First-principles data

Q: What does PBE give for a (111) film of W (about 7 Å thick)?
A: The E_vac − E_F is 4.3 eV.

In the lab, Ru (hcp, P63/mmc) shows a work function of 4.71 eV (298 K).
Task: estimate the PBE result for a (1 1 1)-oriented face-centered cubic Ru surface (13.2 Å thick film).
Answer: E_vac − E_F 5.0 eV

Task: estimate the r2SCAN result for the (001) surface of Ti3CN2 (Immm) (18.0 Å film).
Answer: E_vac − E_F 2.8 eV

Q: What does r2SCAN give for a (1 0 0)-oriented Ge3PtSr surface (I4mm, #107) (6.7 Å thick film)?
A: The E_vac − E_F is 4.0 eV.

Q: What does r²SCAN+rVV10 give for a (0 1 0)-oriented Mo2W surface (Cmmm, #65) (13.2 Å thick film)?
A: The E_vac − E_F is 4.9 eV.

Task: estimate the PBE result for a (11-20)-oriented LuNi3Sb3Y2 surface (P3m1, #156) (6.7 Å thick film).
Answer: E_vac − E_F 3.8 eV

Experimentally, Si2W (I4/mmm) has a work function of 4.7 eV (300 K).
Task: estimate the AM05 result for a (1 1 0)-oriented C11b Si2W surface (4.5 Å thick film).
Answer: E_vac − E_F 4.4 eV

Q: What does MS2 give for a thin (111)-oriented layer of Cu (~8 Å thick)?
A: The E_vac − E_F is 4.9 eV.

Q: What does PBEsol give for a thin (110)-oriented layer of CoNiSi2 (t_film ≈ 9 Å, surface ∥ parent {110}_tet, Fe replacing the outermost Co)?
A: The E_vac − E_F is 4.9 eV.

Q: What does PBE give for a (0 1 0)-oriented ordered Hf0.5Zr0.5Si surface (Pmc2_1, #26) (15.9 Å thick film)?
A: The E_vac − E_F is 3.9 eV.

Task: estimate the rVV10 result for a (1 0 0)-oriented AsSiTa surface (P4/nmm, #129) (8.7 Å thick film).
Answer: E_vac − E_F 4.7 eV

Q: What does PBE give for a (0 1 0)-oriented beta-P2W surface (5.6 Å thick film)?
A: The E_vac − E_F is 5.1 eV.

Q: What does LDA give for a thin (001)-oriented layer of MnP (ca. 9 Å thick, outermost phosphorus exchanged for arsenic) (remark: doubtful: the cells may be in different spin or electronic states, so their differences needn't come from the stated change)?
A: The E_vac − E_F is 5.1 eV.

Task: estimate the r2SCAN result for a thin (110)-oriented layer of AgSc (ca. 7 Å thick, outermost scandium exchanged for zinc).
Answer: E_vac − E_F 4.2 eV

Task: estimate the PBEsol result for a (1 0 0)-oriented NbO4Ti surface (I-4m2, #119) (5.9 Å thick film).
Answer: E_vac − E_F 3.7 eV

Task: estimate the r2SCAN result for a mercury substitutional on antimony in a sheet of SbScSeTe2 (1 of 7 replaced) (remark: doubtful).
Answer: E_vac − E_F 5.2 eV